Computed values

formula & symmetry & functional & result \\
\hline
orthorhombic CaIn & Cmmm & r2SCAN & heat of formation -0.58 eV atom⁻¹ \\
cubic CuAl & P213 & r2SCAN & abs. cross section per particle volume (small sphere in water, 400–700 nm) 7.1 μm²/μm³; abs. cross section per particle volume (small sphere in water, 700–1350 nm) 2.0 μm²/μm³ \\
orthorhombic LaNiCuGa5 & Imm2 & r2SCAN & main component Vzz of the EFG tensor at La 7.66 ×10²¹ V/m²; lanthanum electric field gradient (EFG) asymmetry parameter 0.38; unsigned quadrupole coupling constant (QCC) of La 38.1 MHz; position of the highest-frequency peak in the lanthanum NQR spectrum 8.05 MHz; main component Vzz of the EFG tensor at Ni -0.69 ×10²¹ V/m²; nickel electric field gradient (EFG) asymmetry parameter 0.35 \\
K2TlPbBr6 & P21/c & r²SCAN+rVV10 & free-carrier plasma frequency 1.57 eV; Fermi velocity vF (rms) 2.73 ×10⁵ m/s; ρλ 57.8 ×10⁻¹⁶ Ω m²; lowest free-carrier plasma energy 1.53 eV; maximum plasma energy ħω_p 1.61 eV; figure of merit ρλ along the optimal transport axis 54.1 ×10⁻¹⁶ Ω m² \\
tetragonal Nb5Rh4Pt & P4/mmm & r2SCAN & heat of formation -0.50 eV atom⁻¹ \\
CrMn2Ru5 & Cm & r2SCAN & (ρλ)_max (worst transport axis) 23.3 ×10⁻¹⁶ Ω m² \\
trigonal Sr3ZnRu2O9 & P-3m1 & r2SCAN & elastic modulus c11 268 GPa; elastic modulus c12 110 GPa; elastic modulus c13 107 GPa; elastic modulus c33 271 GPa; elastic modulus c44 73.5 GPa; elastic modulus c14 4.5 GPa \\
rhombohedral Ba3Rh7Si2 & R-3m & r2SCAN & lightness in the CIE L*a*b* color space 77; CIE a* 3; b* value 5; CIELAB chroma 5 \\
NaSrRhH6 & F-43m & r2SCAN & pressure derivative of the band gap 11.0 meV/GPa; calculated ∂Eg/∂(ln V) -0.44 eV; calculated hydrostatic deformation potential of the lowest direct gap (dE/d ln V) -0.48 eV; bulk modulus 39.8 GPa \\
SrTiH5 & Pnma & r2SCAN & n-type DOS effective mass 10 m_0; effective density of states for electrons at room temperature 8.3e+20 per cm³; energy difference from the first conduction band to the next with the same spin 0.00 eV; hole effective mass 2.5 m_0; hole DOS mass mdh 5.4 m_0; valence band effective density of states Nv at room temperature 3.1e+20 per cm³ \\
monoclinic Sc6CuZn3 & P21/m & r2SCAN & per-atom electron population of the occupied Sc(3d) states 2.0; Sc 3d-band center vs. EF (occupied states) -1.37 eV; per-atom electron population of the occupied Cu(3d) states 9.6; Cu 3d-band center vs. EF (occupied states) -3.43 eV; per-atom electron population of the occupied Zn(3d) states 9.9; Zn 3d-band center vs. EF (occupied states) -7.19 eV \\
trigonal V8Ga4CN3 & P-3m1 & r2SCAN & elastic modulus c11 306 GPa; elastic modulus c12 62.7 GPa; elastic modulus c13 109 GPa; elastic modulus c33 208 GPa; elastic modulus c44 140 GPa; elastic modulus c14 -0.8 GPa \\
tetragonal Rh2IrCu & P4/mmm & r2SCAN & abs. cross section per particle volume (small sphere in water, 400–700 nm) 8.4 μm²/μm³; abs. cross section per particle volume (small sphere in water, 700–1350 nm) 1.7 μm²/μm³ \\
orthorhombic ZrTiGa2 & Pmmm & r2SCAN & average volume per atom 17.1 Å3/atom \\
orthorhombic KCeNiS3 & Cmcm & r2SCAN & main component Vzz of the EFG tensor at K -0.44 ×10²¹ V/m²; potassium electric field gradient (EFG) asymmetry parameter 0.12; unsigned quadrupole coupling constant (QCC) of K 0.635 MHz; position of the highest-frequency peak in the potassium NQR spectrum 0.318 MHz; main component Vzz of the EFG tensor at Ni -14.4 ×10²¹ V/m²; nickel electric field gradient (EFG) asymmetry parameter 0.39 \\
orthorhombic KTl3Br4 & Cmmm & HSE06 & calculated Eg^dir 2.93 eV; calculated band gap with SOC 2.59 eV; calculated spin-orbit-corrected direct band-gap energy 2.60 eV \\
LaAcInN3 & P21/m & r2SCAN & energy spacing of the two uppermost valence bands 0.11 eV \\
trigonal AgWAsO6 & P-31c & r2SCAN & average volume per atom 12.6 Å3/atom \\
orthorhombic RbLuZnO3 & Cmcm & r2SCAN & main component Vzz of the EFG tensor at Rb 6.72 ×10²¹ V/m²; rubidium electric field gradient (EFG) asymmetry parameter 0.20; unsigned quadrupole coupling constant (QCC) of Rb 21.7 MHz; position of the highest-frequency peak in the rubidium NQR spectrum 10.9 MHz; main component Vzz of the EFG tensor at Lu 16.0 ×10²¹ V/m²; lutetium electric field gradient (EFG) asymmetry parameter 0.95 \\
monoclinic Au3SbS3 & P21/c & r²SCAN+rVV10 & E_above_hull 40 meV per atom; cohesive energy 3.46 eV atom⁻¹; density 8.75 g/cm³; formation energy per atom including spin-orbit coupling -0.095 eV atom⁻¹ \\
Zr5Al2Sn & I4/mcm & r2SCAN & net spin moment 0.13 μ_B/atom \\
orthorhombic Rh5CuZn6 & Immm & r2SCAN & imaginary part of the interband dielectric function at 0.5 eV 50; imaginary part of the interband dielectric function at 0.75 eV 26; imaginary part of the interband dielectric function at 1 eV 19; imaginary part of the interband dielectric function at 1.25 eV 18; imaginary part of the interband dielectric function at 1.5 eV 19; imaginary part of the interband dielectric function at 2 eV 20 \\
orthorhombic Rb3ScSb2 & Ibam & r²SCAN+rVV10 shifted to the HSE06 gap & calculated blueshift of the absorption onset from the bandgap 0.37 eV; absorption threshold for vertical transitions at α = 10 μm⁻¹ 2.23 eV; direct-transition absorption coefficient α(589 nm) 7.2 per μm; ideal solar cell efficiency for a 0.5 μm thick absorber with direct absorption only 20.6 % \\
rhombohedral MgZn2Cr3O8 & R-3m & r²SCAN+U & heat of formation -2.27 eV atom⁻¹ \\